DFT results

[DFT (r2SCAN)] aluminum arsenate in P-421m, no. 113: bulk modulus B_0 = 237 GPa; vs measured: AlAsO4 (trigonal, P3121): bulk modulus = 36 GPa
[DFT (r2SCAN)] Mo5Mn6Si8 in Pnma, no. 62: bulk modulus B_0 = 169 GPa
[r2SCAN+D4] W3Te2S12 in P1, no. 1: bulk modulus B_0 = 27 GPa
[DFT (r2SCAN)] VCo2Ir in P4/mmm, no. 123: bulk modulus B_0 = 229 GPa
[DFT (r2SCAN)] BaFe2S4 in Fddd, no. 70: bulk modulus B_0 = 38 GPa
[DFT (PBEsol)] Ti3CoOs in I4mm: bulk modulus B_0 = 197 GPa
[DFT (r2SCAN)] L21 Co2VGa: bulk modulus B_0 = 212 GPa
[r2SCAN+rVV10] KInSn4S10 in C2/m, no. 12: bulk modulus B_0 = 32 GPa
[r2SCAN+U] MoAsO4 in Pna21: bulk modulus B_0 = 70 GPa
[DFT (r2SCAN)] VMnC in P4/mmm, no. 123: bulk modulus B_0 = 189 GPa
[DFT (r2SCAN)] ScTi3Co3Pd9 in R-3m, no. 166: bulk modulus B_0 = 180 GPa
[DFT (r2SCAN)] Ti15FeC15N in R-3m, no. 166: bulk modulus B_0 = 259 GPa